nickelphosphide (trinickel phosphide), uniaxial strain ε = +2.4% along [001]
functional: MS2
density of states within about 0.4 eV of the Fermi level: 0.632 states/eV per atom

Al$_{4}$GaN$_{5}$ in I-4
functional: PET-MAD-S 1.6 (machine-learned potential)
lowest optical phonon at the zone centre (negative if imaginary): 255.8 cm⁻¹